Computed values

* amorphous Ga-Zn oxide (Ga:Zn = 5:1), Ga atom (bonded to 5 O; 3.15 Å from the defect) at an O vacancy (charge +2; the missing O was bonded to 3 Ga; nearest metals Ga at 1.8 Å, Ga at 2.0 Å, Ga at 2.4 Å, Ga at 3.2 Å and Ga at 3.2 Å): HSE06 on r2SCAN geometries (remark: such values missed their lab check; a learned potential made the glass) ⁷¹Ga C_Q -15.1 MHz
* amorphous oxide of In and Ga in the atomic ratio 1:5, Ga atom (neighbours O at 1.85, 1.89 and 1.93 Å; H at 1.55 Å; nearest metal Ga at 3.06 Å; 1.55 Å from the defect) at interstitial H (charge -1; as H on metal; nearest metals Ga at 1.6 Å, Ga at 2.9 Å, In at 3.4 Å, In at 3.4 Å and Ga at 3.5 Å): r²SCAN (remark: such values missed their lab check; a learned potential made the glass; usually not the lowest form at this charge; the sign means little, as η is near 1) ⁷¹Ga C_Q -21.3 MHz, quadrupole asymmetry parameter η 0.96
* amorphous oxide of In and Ga in the atomic ratio 1:2, Ga atom (neighbours O at 1.86, 1.88, 1.89 and 2.05 Å; H at 1.70 Å; nearest metal Ga at 2.78 Å; 1.7 Å from the defect) at an O vacancy holding one H (charge +1; as H on metal; the missing O was bonded to 1 In and 3 Ga; nearest metals Ga at 1.9 Å, Ga at 1.9 Å, Ga at 2.2 Å, In at 2.3 Å and Ga at 3.4 Å): LAK on r2SCAN geometries (remark: such values missed their lab check; a learned potential made the glass) ⁷¹Ga C_Q -21.5 MHz, quadrupole asymmetry parameter η 0.31
* amorphous mixed oxide of indium, gallium and zinc in the atomic proportions 2:3:1, Ga atom (bonded to 4 O at 1.82 to 1.85 Å), defect-free, melt-quenched sample 5: r2SCAN with semicore states (remark: such values missed their lab check; a learned potential made the glass) ⁷¹Ga C_Q 12.0 MHz
* amorphous Ga-Zn oxide (Ga:Zn = 1:1), Ga atom (bonded to 4 O; to 5 O without the defect; 1.95 Å from the defect) at an O vacancy (charge +2; the missing O was bonded to 2 Ga and 1 Zn; nearest metals Ga at 1.9 Å, Zn at 2.0 Å, Ga at 2.7 Å, Ga at 3.3 Å and Zn at 3.4 Å): LAK on r2SCAN geometries (remark: such values missed their lab check; a learned potential made the glass) ⁷¹Ga C_Q -21.9 MHz
* amorphous Ga-Zn oxide (Ga:Zn = 2:1), Ga atom (bonded to 4 O; 3.12 Å from the defect) at interstitial H (charge -1; as a hydroxyl; nearest metals Ga at 2.4 Å, Ga at 2.6 Å, Ga at 2.9 Å, Zn at 3.0 Å and Ga at 3.1 Å): LAK on r2SCAN geometries (remark: such values missed their lab check; a learned potential made the glass; metals trap two of the electrons; the sign means little, as η is near 1) ⁷¹Ga C_Q 15.6 MHz
* amorphous oxide of In and Ga in the atomic ratio 1:1, Ga atom (bonded to 4 O; 3.42 Å from the defect) at an O vacancy holding two H (charge +2; as one H on metal and a hydroxyl; the missing O was bonded to 2 In and 2 Ga; nearest metals Ga at 2.0 Å, In at 2.3 Å, Ga at 2.3 Å, In at 3.0 Å and In at 3.3 Å): HSE06 on r2SCAN geometries (remark: such values missed their lab check; a learned potential made the glass) ⁷¹Ga C_Q -16.8 MHz
* amorphous In-Ga-Zn oxide (In:Ga:Zn = 3:2:1), Ga atom (bonded to 4 O at 1.84 to 1.93 Å), defect-free, quenched sample 8: LAK on r2SCAN geometries (remark: such values missed their lab check; a learned potential made the glass) ⁷¹Ga C_Q 8.2 MHz
* amorphous mixed oxide of indium, gallium and zinc in the atomic proportions 1:4:1, Ga atom (bonded to 4 O at 1.82 to 1.88 Å) (the 2nd highest in coupling of 3 such), defect-free, melt-quenched sample 4: r2SCAN with semicore states (remark: such values missed their lab check; a learned potential made the glass) ⁷¹Ga C_Q 17.8 MHz
* Ga2O3 (amorphous), Ga atom (bonded to 5 O; to 4 O without the defect; 3.97 Å from the defect) at an O vacancy with one H 2.5 Å away (charge -1; as H on metal; the missing O was bonded to 3 Ga; the metals nearest to the vacant site are Ga at 1.1 Å, Ga at 1.6 Å, Ga at 2.5 Å, Ga at 3.1 Å and Ga at 3.4 Å): HSE06 on r2SCAN geometries (remark: such values missed their lab check; a learned potential made the glass; metals trap two of the electrons) ⁷¹Ga C_Q 18.1 MHz
* amorphous mixed oxide of indium, gallium and zinc in the atomic proportions 1:3:6, Ga atom (bonded to 4 O; 3.15 Å from the defect) at an O vacancy with one H 3.7 Å away (charge -1; as H on metal; the missing O was bonded to 1 Ga and 3 Zn; the metals nearest to the vacant site are Ga at 1.3 Å, Ga at 1.7 Å, Zn at 2.3 Å, Zn at 3.3 Å and Zn at 3.4 Å): HSE06 on r2SCAN geometries (remark: such values missed their lab check; a learned potential made the glass; metals trap two of the electrons, and in HSE06 such forms are almost never as stable as charge +1) ⁷¹Ga C_Q 16.3 MHz
* amorphous mixed oxide of indium, gallium and zinc in the atomic proportions 1:2:1, Ga atom (bonded to 4 O; 3.61 Å from the defect) at an O vacancy (charge 0; the missing O was bonded to 1 In and 2 Ga; nearest metals Ga at 1.5 Å, Ga at 1.8 Å, In at 2.9 Å, In at 2.9 Å and Zn at 3.2 Å): LAK on r2SCAN geometries (remark: such values missed their lab check; a learned potential made the glass) ⁷¹Ga C_Q 16.2 MHz
* amorphous oxide of In and Ga in the atomic ratio 3:1, Ga atom (bonded to 4 O at 1.81 to 1.96 Å), defect-free, melt-quenched sample 8: r2SCAN with semicore states (remark: such values missed their lab check; a learned potential made the glass) ⁷¹Ga C_Q 30.1 MHz
* amorphous oxide of Ga and Zn in the atomic ratio 1:2, Ga atom (bonded to 4 O at 1.80 to 1.91 Å), defect-free, melt-quenched sample 6: r2SCAN with semicore states (remark: such values missed their lab check; a learned potential made the glass; the sign means little, as η is near 1) ⁷¹Ga C_Q -17.5 MHz
* amorphous oxide of In and Ga in the atomic ratio 2:1, Ga atom (bonded to 5 O; 3.46 Å from the defect) at an O vacancy holding one H (charge -1; as H on metal; the missing O was bonded to 2 In and 2 Ga; nearest metals In at 1.9 Å, Ga at 1.9 Å, Ga at 2.1 Å, In at 2.6 Å and Ga at 3.5 Å): r²SCAN (remark: such values missed their lab check; a learned potential made the glass; metals trap two of the electrons, and in HSE06 such forms are almost never as stable as charge +1) ⁷¹Ga C_Q -20.3 MHz, quadrupole asymmetry parameter η 0.71